| crystal | system | theory | remark | result |
|---|---|---|---|---|
| (111) surface of iridium with 25% of its fcc hollows occupied by oxygen in a 2×2 superstructure | Si atom (in C2H6ClSi; bonded to 2 C and Cl, and to O of the surface) of reacted SiMe2Cl2 (split into C2H6ClSi (on Ir and O) and Cl (on Ir)), θ = 0.98 nm⁻² | PBEsol ΔSCF on r2SCAN+rVV10 geometries | its lab check passed, but had no case like this; other products may be lower | core-level Si 2p3/2 binding energy (from the Fermi level, calibrated to one measured line) 100.62 eV |
| pristine Si₀.₅Ge₀.₅(100) with buckled dimers in a p(2×2) arrangement | surface Si atom (bonded to Si and 2 Ge, and to Cl of the adsorbate; 0.6 Å below the adsorbate-free surface's top heavy atom) beside intact adsorbed AlMe2Cl, θ = 0.82 nm⁻² | r2SCAN ΔSCF on r2SCAN+rVV10 geometries | its lab check passed, but had no case like this; one random arrangement of the alloy; at best metastable, as a reacted form is lower | core-level Si 2p3/2 binding energy (from the vacuum level of the adsorbate-free surface, calibrated to one measured line) 104.84 eV; core-level Si 2p3/2 binding-energy shift (relative to the substrate's own line) 0.63 eV; initial-state part of the Si 2p3/2 shift (relative to the substrate's own line) 0.52 eV; final-state (screening) part of the Si 2p3/2 shift (relative to the substrate's own line) 0.11 eV |
| 2×1-reconstructed Si(100) slab with both atoms of every dimer singly F-terminated | surface Si atom (bonded to F and 2 Si, and to C of the adsorbate; 1.4 Å below the adsorbate-free surface's top heavy atom; one of 2 alike) beside reacted CF2 (inserted into a surface Si-Si bond), θ = 0.85 nm⁻² | HSE06 ΔSCF on r2SCAN+rVV10 geometries | other products may be lower | core-level Si 2p3/2 binding energy (from the vacuum level of the adsorbate-free surface, calibrated to one measured line) 107.03 eV; core-level Si 2p3/2 binding-energy shift (relative to the substrate's own line) 1.31 eV |
| Si₃N₄(0001) (β phase, NH₂: 6.0 nm⁻², NH: 6.0 nm⁻²) | Si atom (in C4H12N2Si; bonded to H and 2 N, and to N of the surface) of the adsorbed product of the step N-SiH(NMe2)2* + H → N-SiH(NMe2)(NMeCH2)* + H2 (earlier: SiH(NMe2)3 binds at N-H and loses NMe2 as HNMe2), θ = 0.67 nm⁻² | r2SCAN ΔSCF on r2SCAN+rVV10 geometries | its lab check passed, but had no case like this; the product may have lower forms | core-level Si 2p3/2 binding energy (from the vacuum level of the adsorbate-free surface, calibrated to one measured line) 105.14 eV; core-level Si 2p3/2 binding-energy shift (relative to the substrate's own line) 0.47 eV; initial-state part of the Si 2p3/2 shift (relative to the substrate's own line) 0.08 eV; final-state (screening) part of the Si 2p3/2 shift (relative to the substrate's own line) 0.39 eV |
| pristine TiN (100) facet | Si atom (in C4H12NSi; bonded to 2 H and N, and to N of the surface) of the adsorbed product of the step SiH2(NHtBu)2 → SiH2(NHtBu)* + NHtBu*, θ = 0.86 nm⁻² | PBEsol ΔSCF on r2SCAN+rVV10 geometries | its lab check passed, but had no case like this; the program warned about the relaxation's electronic state; the product may have lower forms; the hole is probably overscreened in this small cell | core-level Si 2p3/2 binding energy (from the Fermi level, calibrated to one measured line) 101.89 eV |
| α-cristobalite SiO2(101) with 4.9 single silanols per nm² | Si atom (in C4H12NO3Si; bonded to H, O and N, and to O of the surface) of the adsorbed product of the step O-SiH2(NEt2)* + O3 → O-SiH(NEt2)(OOOH)* (earlier: SiH2(NEt2)2 binds at O-H and loses NEt2 as HNEt2), coverage 0.61 per nm² | PBEsol ΔSCF on r2SCAN+rVV10 geometries | its lab check passed, but had no case like this; the product may have lower forms | core-level Si 2p3/2 binding energy (from the vacuum level of the adsorbate-free surface, calibrated to one measured line) 107.72 eV; core-level Si 2p3/2 binding-energy shift (relative to the substrate's own line) -0.68 eV |
| clean (001) face of TiSi₂ in the C54 structure | surface Si atom (bonded to 4 Ti and Si, and to Ti of the adsorbate; 0.1 Å above the adsorbate-free surface's top heavy atom) beside reacted TiCp(NMe2)3 (split into C6H18N3Ti (on Si and Ti) and C5H5 (on Ti)), θ = 0.64 nm⁻² | RPBE ΔSCF on r2SCAN+rVV10 geometries | its lab check passed, but had no case like this; the thin slab distorts; the surface is metastable, as it has a lower form; other products may be lower | core-level Si 2p3/2 binding energy (from the Fermi level, calibrated to one measured line) 99.12 eV; core-level Si 2p3/2 binding-energy shift (relative to the substrate's own line) 0.04 eV |
| a-Si₂N₂O terminated by NH₂ (1.7 nm⁻²), OH (3.4 nm⁻²) and NH (3.4 nm⁻²) | surface Si atom (bonded to 2 O and N, and to O of the adsorbate; 1.8 Å below the adsorbate-free surface's top heavy atom) beside the adsorbed product of the step NH2* + H2O2 → OOH* + NH3, θ = 0.85 nm⁻² | HSE06 ΔSCF on r2SCAN+rVV10 geometries | its lab check passed, but had no case like this; one small patch, and a learned potential made the glass; the surface is metastable, as it has a lower form; the product may have lower forms | core-level Si 2p3/2 binding energy (from the vacuum level of the adsorbate-free surface, calibrated to one measured line) 107.30 eV; core-level Si 2p3/2 binding-energy shift (relative to the substrate's own line) 0.60 eV |
| uncovered (111) face of CoSi₂ with a terminal silicon–cobalt–silicon trilayer | surface Si atom (bonded to 3 Co and 2 Si, and to I and Hf of the adsorbate; level with the adsorbate-free surface's top heavy atom; one of 2 alike) beside intact adsorbed HfI4, θ = 0.91 nm⁻² | PBEsol ΔSCF on r2SCAN+rVV10 geometries | its lab check passed, but had no case like this; at best metastable, as a reacted form is lower | core-level Si 2p3/2 binding energy (from the Fermi level, calibrated to one measured line) 99.29 eV; core-level Si 2p3/2 binding-energy shift (relative to the substrate's own line) -0.29 eV |
| OH-terminated amorphous HfO₂ (6.7 OH nm⁻²) | Si atom (in CH3Cl2Si; bonded to C and 2 Cl, and to O of the surface) of reacted SiMeCl3 (split into CH3Cl2Si (on O) and Cl (on Hf)), θ = 0.84 nm⁻² | r2SCAN ΔSCF on r2SCAN+rVV10 geometries | its lab check passed, but had no case like this; one small patch, and a learned potential made the glass; other products may be lower | core-level Si 2p3/2 binding energy (from the vacuum level of the adsorbate-free surface, calibrated to one measured line) 107.28 eV |
| bare NiSi(010), in the setting Pnma, whose b is the shortest axis | surface Si atom (bonded to 4 Ni and Si, and to N of the adsorbate; level with the adsorbate-free surface's top heavy atom) beside intact adsorbed tBuNH2, coverage 0.89 per nm² | r2SCAN ΔSCF on r2SCAN+rVV10 geometries | its lab check passed, but had no case like this; the thin slab distorts; the surface is metastable, as it has a lower form | core-level Si 2p3/2 binding energy (from the Fermi level, calibrated to one measured line) 99.85 eV; core-level Si 2p3/2 binding-energy shift (relative to the substrate's own line) 0.28 eV; initial-state part of the Si 2p3/2 shift (relative to the substrate's own line) 0.17 eV; final-state (screening) part of the Si 2p3/2 shift (relative to the substrate's own line) 0.11 eV |
| bare GaN(10-10) | Si atom (in H7NSi3; bonded to 3 H and N) of reacted trisilylamine (split into H7NSi3 (on N) and 2 × H (on Ga)), coverage 1.01 per nm² | PBEsol ΔSCF on r2SCAN+rVV10 geometries | its lab check passed, but had no case like this; other products may be lower | core-level Si 2p3/2 binding energy (from the vacuum level of the adsorbate-free surface, calibrated to one measured line) 106.52 eV |
| clean, distorted cubic TaN(100) surface | Si atom (bonded to 3 Cl, and to N of the surface) of intact adsorbed Si2Cl6, θ = 0.65 nm⁻² | RPBE ΔSCF on r2SCAN+rVV10 geometries | its lab check passed, but had no case like this; the thin slab distorts; the surface is metastable, as it has a lower form; partly dissociated, with a bond stretched by over 18%; the slab is probably too thin, so it may be 0.4 eV off | core-level Si 2p3/2 binding energy (from the Fermi level, calibrated to one measured line) 100.92 eV |
| OH-terminated m-ZrO₂(1̄11) (4.5 bridging OH nm⁻²) | Si atom (bonded to 2 H and 2 Cl, and to 2 O of the surface) of intact adsorbed SiH2Cl2, θ = 0.75 nm⁻² | r2SCAN ΔSCF on r2SCAN+rVV10 geometries | its lab check passed, but had no case like this; at best metastable, as a reacted form is lower; a bond of the surface opens | core-level Si 2p3/2 binding energy (from the vacuum level of the adsorbate-free surface, calibrated to one measured line) 106.27 eV |
| pristine MgO (100) facet | Si atom (bonded to H and 3 Cl, and to O of the surface) of intact adsorbed SiHCl3, θ = 0.71 nm⁻² | r2SCAN ΔSCF on r2SCAN+rVV10 geometries | its lab check passed, but had no case like this; a bond of the surface opens | core-level Si 2p3/2 binding energy (from the vacuum level of the adsorbate-free surface, calibrated to one measured line) 107.13 eV |
| Ge(100)-2×1 surface saturated with H–Ge–Ge–OH dimers, all oriented the same way within a row | Si atom (in C4H13N2Si; bonded to H and 2 N, and to O of the surface) of the adsorbed product of the step O-H* + SiH(NMe2)3 → O-SiH(NMe2)2* + HNMe2, θ = 0.78 nm⁻² | PBEsol ΔSCF on r2SCAN+rVV10 geometries | its lab check passed, but had no case like this; the product may have lower forms | core-level Si 2p3/2 binding energy (from the vacuum level of the adsorbate-free surface, calibrated to one measured line) 105.61 eV |
| clean (112̄0) surface of the 4H polytype of SiC | surface Si atom (bonded to 3 C, and to N of the adsorbate; level with the adsorbate-free surface's top heavy atom) beside intact adsorbed SiMe3(NMe2), θ = 0.93 nm⁻² | r2SCAN ΔSCF on r2SCAN+rVV10 geometries | its lab check passed, but had no case like this; at best metastable, as a reacted form is lower | core-level Si 2p3/2 binding energy (from the vacuum level of the adsorbate-free surface, calibrated to one measured line) 105.77 eV; core-level Si 2p3/2 binding-energy shift (relative to the substrate's own line) 0.24 eV; initial-state part of the Si 2p3/2 shift (relative to the substrate's own line) 0.13 eV; final-state (screening) part of the Si 2p3/2 shift (relative to the substrate's own line) 0.11 eV |
| clean Re(0001) | Si atom (in C3H9Si; bonded to 3 C, and to 3 Re of the surface) of the adsorbed product of the step SiMe3(NMe2) → SiMe3* + NMe2*, θ = 0.95 nm⁻² | r2SCAN ΔSCF on r2SCAN+rVV10 geometries | its lab check passed, but had no case like this; the product may have lower forms | core-level Si 2p3/2 binding energy (from the Fermi level, calibrated to one measured line) 99.82 eV |
| W(110) with half a monolayer of O adsorbed at three-fold hollows in a (2×1) pattern | Si atom (in C3H9Si; bonded to 3 C, and to O of the surface) of reacted SiMe3Cl (split into C3H9Si (on O) and Cl (on W)), θ = 0.88 nm⁻² | r2SCAN ΔSCF on r2SCAN+rVV10 geometries | its lab check passed, but had no case like this; other products may be lower | core-level Si 2p3/2 binding energy (from the Fermi level, calibrated to one measured line) 101.01 eV |
| clean Cu(111) | Si atom (in a molecule with no bond to the surface; bonded to C and 3 Cl) of intact adsorbed Si(nPr)Cl3, θ = 1.14 nm⁻² | r2SCAN ΔSCF on r2SCAN+rVV10 geometries | its lab check passed, but had no case like this; at best metastable, as a reacted form is lower; a charge-transfer final state, so the main line may lie higher | core-level Si 2p3/2 binding energy (from the Fermi level, calibrated to one measured line) 102.96 eV |